First-principles data

Q: What does r2SCAN ΔSCF on r2SCAN+rVV10 geometries give for a surface Ru atom (bonded to 9 Ru, and to Ru of the adsorbate; level with the adsorbate-free surface's top heavy atom; one of 2 alike) beside reacted (benzene)(1,3-cyclohexadiene)ruthenium (split into C12H13Ru (on Ru) and H (on Ru)) on clean (0001) surface of ruthenium (coverage 0.99 per nm²) (remark: its lab check passed, but had no case like this; other products may be lower)?
A: The Fermi-referenced Ru 3d5/2 XPS binding energy calibrated to a single measured peak is 279.64 eV, the Ru 3d5/2 CLS relative to the substrate component is -0.36 eV, the initial-state component of the Ru 3d5/2 binding energy shift with respect to the substrate line is -0.28 eV and the final-state contribution to the Ru 3d5/2 core-level shift relative to the substrate peak is -0.08 eV.